1111-type CaFeAsF: calculated and measured properties

### Density
| source | value | notes |
|---|---|---|
| measured | 4.89 g/cm³ | ZrCuSiAs type, single crystal, X-ray density |
| r2SCAN meta-GGA | 4.79 g/cm³ | calculated |